Simulation summary

## ZrNi2Si2 in I4/mmm, no. 139, (001) biaxial strain, ε = +1.2%
SevenNet-l3i5 (machine-learned potential) results
remark: without LO-TO splitting
highest zone-center phonon: 480 cm⁻¹

## Ga2Al3N5 in R3m, no. 160, under an applied pressure of 4 GPa
DFT-r2SCAN results
volume: 10.6 Å³ per atom